Computed values

When In5Ga2As7 [R3m] is calculated with DFT-HSE06, the calculated min. direct gap is 0.379 eV.
We ran DFT-HSE06 on Al1 Ga1 Li1 Sc1 [Pmmm, orthorhombic] and found that its calculated E<sub>gap</sub> is 0.0 eV.
We ran DFT (LDA) on F6 Mg1 Rb2 Zn1 [Fm-3m, cubic] and found that its formation energy is -3.1 eV/atom.
When Co3 Ga2 Ge1 [Cmmm, orthorhombic] is calculated with PBEsol+SOC, the magnetic moment is 0.2 μB per atom.
We ran DFT-PBEsol on Bi1 K3 O9 Ta2 [P-3m1, trigonal] (under biaxial strain of +1.5% in the (0001) plane) and found that its E<sub>strain</sub> is 5.570 meV/atom and its direction-averaged in-plane stress σ<sub>ip</sub> (positive for tension) is 4.440 GPa.
We ran HSE12s on D03-ordered Fe<sub>3</sub>Al (+2% biaxial strain in (001), no Poisson relaxation) (remark: doubtful: the cells may be in different spin or electronic states, so their differences needn't come from the stated change) and found that its lowest q = 0 optical phonon frequency ν<sub>opt</sub> (minus sign if imaginary) is -497.0 cm-1.
In experiments on CuGaS2 (chalcopyrite, I-42d), the bulk modulus is 96 GPa. We ran DFT-PBEsol on CuAu-ordered CuGaS<sub>2</sub> and found that its K<sub>0</sub> is 88 GPa.
Measurements on unstrained Si (Fd-3m) find a highest zone-centre phonon of 520 cm⁻¹ (Raman scattering). We ran EDIP (force field) on open-framework Si (Si24) [Cmcm] (+0.5% biaxial strain in the (010) plane) (remark: without LO-TO splitting) and found that its highest optical phonon frequency at Γ is 589 cm-1.